First-principles data

NiNb3 (Pm-3n, no. 223) by r2SCAN => G 85 GPa, Young's modulus of elasticity 221 GPa
Cu2Ba2S3 (C2/m, no. 12) by HSE06 => calculated band-gap energy 1.76 eV
MnErSi (Pnma, no. 62) by r²SCAN, from the optical spectrum => free-carrier plasma energy 1.96 eV
Sn4RhNi (P4/mmm, no. 123) by r2SCAN => spin polarization of the current (negative for minority spin) 0.00 %, lowest plasma frequency ωp along any direction 4.62 eV, maximum plasma frequency over all directions 5.56 eV, ρ0λ 15.3 10⁻¹⁶ Ω m², product of bulk resistivity and mean free path along the most favourable axis 13.8 10⁻¹⁶ Ω m², resistivity × electron MFP, worst axis 19.6 10⁻¹⁶ Ω m²